Computed values

With PBE, we obtain for ScAl$_{2}$InO$_{6}$ [R3, rhombohedral] (remark: doubtful: it includes the strain energy of another functional's geometry) a ScIn$_{3}$O$_{6}$–ScAl$_{3}$O$_{6}$ mixing energy (R3 endmembers as reference) of 16.39 meV/atom.